Crystal, Symmetry, Method, Volume [Å³/atom]
Ba3AlO, "Pm-3m, No. 221", r2SCAN+rVV10, 32.2
CaInAs, "P4/nmm, No. 129", r2SCAN+rVV10, 26.8
CsTl3U2Te6, "C2/m, No. 12", r2SCAN+rVV10, 38.1
MgFeRh2C, "P4/mmm, No. 123", r2SCAN meta-GGA, 12.7